According to r2SCAN meta-GGA, Cd5CuZnSTe6 [P1] (far pair) has an a-axis lattice constant of 7.694 angstrom, a cell parameter along the b axis of 8.807 angstrom, a lattice parameter c of 14.14 angstrom and a closest separation of the Cu atom pair of 7.579 angstrom.